[HSE06 hybrid DFT] interstitial H near the interface of amorphous Al2O3 on amorphous InGaZnO4, 0.1 Å into the amorphous Al2O3 from interface 2, bonded to 1 O at charge +1, bonded to 1 Ga at charge -1 (remark: one site in one model; shallow levels aren't counted; its depth differs with its charge): stable charge state across the a-InGaZnO4 band gap = 1 e
[r2SCAN meta-GGA] O-deficient site (V_O) with 2 H added, close to the a-HfO2/a-InGaZnO4 interface, distance from interface 1 into the amorphous HfO2: 0.0 Å (remark: one site in one model; shallow levels aren't counted; the passivant doesn't stay bonded at the defect; includes a wider rearrangement of the stack; its depth differs with its charge): stable charge state across the a-InGaZnO4 band gap = 4 e